{"formula": "cubic Li2AuSb", "sg": "F-43m", "case": "DFT-r2SCAN optimised crystal structure", "xc": "r2SCAN + Boltzmann transport with a constant mean free path", "remark": "this method missed its lab check; the lattice has imaginary phonons at 295 K in one or more functionals; the bands' parts of the mean Hall coefficient nearly cancel, so unequal scattering could change even its sign", "ordinary Hall coefficient R0 in the weak-field limit at 295 K (negative for electron-like carriers) [×10⁻¹⁰ m³/C]": -43.8}
{"formula": "Ni3Bi2Se2", "sg": "C2/m", "case": "r2SCAN structure, axes c < b < a", "xc": "PBEsol + Boltzmann transport with a constant mean free path", "remark": "the same calculation in r2SCAN missed its lab check", "orientation-averaged normal Hall coefficient at 295 K (low field, negative for n-type conduction) [×10⁻¹⁰ m³/C]": 0.286}
{"formula": "tetragonal Ca5Pt3", "sg": "I4/mcm", "case": "DFT-r2SCAN optimised crystal structure", "xc": "PBEsol + Boltzmann transport with a constant mean free path", "remark": "the same calculation in r2SCAN missed its lab check", "ordinary low-field Hall coefficient RH for B ∥ a at 295 K (negative for electrons) [×10⁻¹⁰ m³/C]": 0.825, "ordinary weak-field Hall coefficient at 295 K with the field along the c axis (negative for electron-like carriers) [×10⁻¹⁰ m³/C]": 1.50, "orientation-averaged normal Hall coefficient at 295 K (low field, negative for n-type conduction) [×10⁻¹⁰ m³/C]": 1.05}
{"formula": "tetragonal Ni2B", "sg": "I4/mcm", "case": "DFT-r2SCAN optimised crystal structure", "xc": "HSE06 + Boltzmann transport with a constant mean free path", "remark": "the same calculation in r2SCAN missed its lab check", "ordinary low-field Hall coefficient RH for B ∥ a at 295 K (negative for electrons) [×10⁻¹⁰ m³/C]": 0.661, "ordinary weak-field Hall coefficient at 295 K with the field along the c axis (negative for electron-like carriers) [×10⁻¹⁰ m³/C]": -0.420, "orientation-averaged normal Hall coefficient at 295 K (low field, negative for n-type conduction) [×10⁻¹⁰ m³/C]": 0.301}
{"formula": "hexagonal Sc2Ru12P7", "sg": "P-6", "case": "DFT-r2SCAN optimised crystal structure", "xc": "LAK + Boltzmann transport with a constant relaxation time", "remark": "the same calculation in r2SCAN missed its lab check on Hall coefficients for a constant mean free path; so anisotropic that a polycrystal's value can lie far from the mean", "ordinary low-field Hall coefficient RH for B ∥ a at 295 K (negative for electrons) [×10⁻¹⁰ m³/C]": 0.429, "ordinary weak-field Hall coefficient at 295 K with the field along the c axis (negative for electron-like carriers) [×10⁻¹⁰ m³/C]": 6.96, "orientation-averaged normal Hall coefficient at 295 K (low field, negative for n-type conduction) [×10⁻¹⁰ m³/C]": 2.60}
{"formula": "Hf6PtAl2", "sg": "P-62m", "case": "r2SCAN structure", "xc": "r2SCAN + spin-orbit coupling + Boltzmann transport with a constant mean free path", "remark": "the same calculation in r2SCAN missed its lab check; so anisotropic that a polycrystal's value can lie far from the mean", "ordinary low-field Hall coefficient RH for B ∥ a at 295 K (negative for electrons) [×10⁻¹⁰ m³/C]": -2.79, "ordinary weak-field Hall coefficient at 295 K with the field along the c axis (negative for electron-like carriers) [×10⁻¹⁰ m³/C]": 19.9, "orientation-averaged normal Hall coefficient at 295 K (low field, negative for n-type conduction) [×10⁻¹⁰ m³/C]": 4.78}
{"formula": "YNiAl4", "sg": "Cmcm", "case": "r2SCAN structure, axes a < c < b", "xc": "HSE06 + Boltzmann transport with a constant mean free path", "remark": "the same calculation in r2SCAN missed its lab check; so anisotropic that a polycrystal's value can lie far from the mean", "ordinary low-field Hall coefficient RH for B ∥ a at 295 K (negative for electrons) [×10⁻¹⁰ m³/C]": 2.11, "ordinary Hall coefficient for B ∥ b and ωcτ ≪ 1 at 295 K (RH < 0 for electrons) [×10⁻¹⁰ m³/C]": 1.36, "ordinary weak-field Hall coefficient at 295 K with the field along the c axis (negative for electron-like carriers) [×10⁻¹⁰ m³/C]": 2.21, "orientation-averaged normal Hall coefficient at 295 K (low field, negative for n-type conduction) [×10⁻¹⁰ m³/C]": 1.89}
{"formula": "hexagonal LiPt", "sg": "P-6m2", "case": "DFT-r2SCAN optimised crystal structure", "xc": "HSE06 + Boltzmann transport with a constant mean free path", "remark": "the same calculation in r2SCAN missed its lab check; the mean Hall coefficient's sign depends on the scattering that is assumed; so anisotropic that a polycrystal's value can lie far from the mean", "ordinary low-field Hall coefficient RH for B ∥ a at 295 K (negative for electrons) [×10⁻¹⁰ m³/C]": -1.60, "ordinary weak-field Hall coefficient at 295 K with the field along the c axis (negative for electron-like carriers) [×10⁻¹⁰ m³/C]": 1.16, "orientation-averaged normal Hall coefficient at 295 K (low field, negative for n-type conduction) [×10⁻¹⁰ m³/C]": -0.681}
{"formula": "tetragonal YAgSb2", "sg": "P4/nmm", "case": "DFT-r2SCAN optimised crystal structure", "xc": "PBEsol + Boltzmann transport with a constant mean free path", "remark": "the same calculation in r2SCAN missed its lab check; a component's sign depends on the scattering that is assumed; may not be converged; so anisotropic that a polycrystal's value can lie far from the mean", "ordinary low-field Hall coefficient RH for B ∥ a at 295 K (negative for electrons) [×10⁻¹⁰ m³/C]": -1.25, "ordinary weak-field Hall coefficient at 295 K with the field along the c axis (negative for electron-like carriers) [×10⁻¹⁰ m³/C]": 1.65, "orientation-averaged normal Hall coefficient at 295 K (low field, negative for n-type conduction) [×10⁻¹⁰ m³/C]": -0.287}
{"formula": "Chevrel-phase YMo6Se8", "case": "DFT-r2SCAN optimised crystal structure", "xc": "r2SCAN + spin-orbit coupling + Boltzmann transport with a constant relaxation time", "remark": "the same calculation in r2SCAN missed its lab check on Hall coefficients for a constant mean free path; the mean Hall coefficient's sign depends on the scattering that is assumed; so anisotropic that a polycrystal's value can lie far from the mean", "ordinary low-field Hall coefficient RH for B ∥ a at 295 K (negative for electrons) [×10⁻¹⁰ m³/C]": 13.3, "ordinary weak-field Hall coefficient at 295 K with the field along the c axis (negative for electron-like carriers) [×10⁻¹⁰ m³/C]": -14.0, "orientation-averaged normal Hall coefficient at 295 K (low field, negative for n-type conduction) [×10⁻¹⁰ m³/C]": 4.17}
{"formula": "hexagonal HfPdGa", "sg": "P-62c", "case": "DFT-r2SCAN optimised crystal structure", "xc": "r2SCAN + spin-orbit coupling + Boltzmann transport with a constant mean free path", "remark": "the same calculation in r2SCAN missed its lab check; so anisotropic that a polycrystal's value can lie far from the mean", "ordinary low-field Hall coefficient RH for B ∥ a at 295 K (negative for electrons) [×10⁻¹⁰ m³/C]": -3.55, "ordinary weak-field Hall coefficient at 295 K with the field along the c axis (negative for electron-like carriers) [×10⁻¹⁰ m³/C]": -13.8, "orientation-averaged normal Hall coefficient at 295 K (low field, negative for n-type conduction) [×10⁻¹⁰ m³/C]": -6.98}
{"formula": "FeB-type YNi", "sg": "Pnma", "case": "structure optimized with r2SCAN, axes chosen so that a > c > b", "xc": "HSE06 + Boltzmann transport with a constant mean free path", "remark": "the same calculation in r2SCAN missed its lab check; a component's sign depends on the scattering that is assumed; so anisotropic that a polycrystal's value can lie far from the mean", "ordinary low-field Hall coefficient RH for B ∥ a at 295 K (negative for electrons) [×10⁻¹⁰ m³/C]": -0.649, "ordinary Hall coefficient for B ∥ b and ωcτ ≪ 1 at 295 K (RH < 0 for electrons) [×10⁻¹⁰ m³/C]": -0.195, "ordinary weak-field Hall coefficient at 295 K with the field along the c axis (negative for electron-like carriers) [×10⁻¹⁰ m³/C]": 1.30, "orientation-averaged normal Hall coefficient at 295 K (low field, negative for n-type conduction) [×10⁻¹⁰ m³/C]": 0.153}